hcp Mg (P63/mmc) / DFT (PBEsol) / basal-plane ρλ: 9.828 10⁻¹⁶ Ω m² / ρλ figure of merit for c-axis transport: 8.916 10⁻¹⁶ Ω m²
Pb2TiTaO6 (P4/mmm), +1% uniaxial strain along [100], other dimensions held / DFT (PBE) / density of states within about 0.2 eV of the Fermi energy: 0.306 states/eV per atom / electron spin polarization in an energy window around EF: 30.58 % / energy difference ΔE with respect to the unstrained lattice: 1.256 meV/atom / uniaxial stress σ (positive in tension): 2.985 GPa
Fe4In2NbTa (R-3m), biaxially strained by +2.4% in the (0001) plane / RPBE (remark: doubtful) / density of states within about 0.2 eV of the Fermi energy: 0.203 states/eV per atom
CoNi3Si8 (R-3m), under +3.38% shear between [1-100] and [11-20] / GFN1-xTB (tight binding) / energy difference ΔE with respect to the unstrained lattice: 1.202 meV/atom / τ_shear: 0.704 GPa
Co5Ge3Pd2Si (P-6m2), at 6 GPa / DFT (r2SCAN) / net magnetic moment μ: 0.56 Bohr magnetons per atom
KLaSn2O6 (P4/mmm), +1.5% biaxial strain in the (001) plane / MACE-MPA-0 (machine-learned potential) / V/N: 14.1 Å³ per atom
Al4InSb5 (R3m), at 2 GPa / DFT (r2SCAN) / V/N: 29.6 Å³ per atom
CoMoSi (F-43m) / DFT (PBEsol) / density of states within about 0.2 eV of the Fermi energy: 1.410 states/eV per atom / avg. Fermi velocity vF: 1.846 10⁵ m/s / electron spin polarization in an energy window around EF: 28.85 % / G_Hill: 89.44 GPa / Young's modulus E in the Hill approximation: 236.7 GPa / elastic stiffness coefficient c11: 341.9 GPa